Computed values

With r2SCAN+rVV10, we obtain for Ca6AuBi5 [Cmmm] a 400–700 nm absorption cross section per volume of a sphere in water in the small-particle limit of 31 μm²/μm³ and a 700–1350 nm absorption cross section per volume of a sphere in water in the small-particle limit of 6.3 μm²/μm³.
With r2SCAN, we obtain for AlZrRh₂ [P4/mmm, no. 123] a 400–700 nm absorption cross section per volume of a sphere in water in the small-particle limit of 15 μm²/μm³ and a 700–1350 nm absorption cross section per volume of a sphere in water in the small-particle limit of 6.4 μm²/μm³.
With r2SCAN, we obtain for Ca4PdGa3 [Pmm2] a 400–700 nm absorption cross section per volume of a sphere in water in the small-particle limit of 30 μm²/μm³ and a 700–1350 nm absorption cross section per volume of a sphere in water in the small-particle limit of 6.7 μm²/μm³.
With r2SCAN, we obtain for Pd₅Mg₂Y [I4/mmm, no. 139] a 400–700 nm absorption cross section per volume of a sphere in water in the small-particle limit of 16 μm²/μm³ and a 700–1350 nm absorption cross section per volume of a sphere in water in the small-particle limit of 7.2 μm²/μm³.